Computed values

Q: What does PBEsol give for AgZn2AlTe4 [I-42m] (at 1.5 GPa)?
A: The average volume per atom is 28.2 A^3/atom.